* bare Cu(111) surface relative to amorphous HfO2 with 6.7 OH nm⁻², initial uptake of tetrakis(tert-butoxo)hafnium after the inhibitor bis(dimethylamino)dimethylsilane (100 Pa; a layer with a one-molecule gap in each cell wherever it stays), at 10 Pa precursor: transition-state theory on optB88-vdW//r²SCAN+rVV10 (no better than guessing on published processes) (remark: r2SCAN+rVV10 missed its lab check on sticking probabilities; first steps on ideal surfaces, not a film's selectivity; one patch of a glass that a learned potential made; this approach missed its lab check on selectivity; uptake on HfO2 is rough) base-10 logarithm of the uptake rate on Cu(111) relative to HfO2 at 150 °C -0.5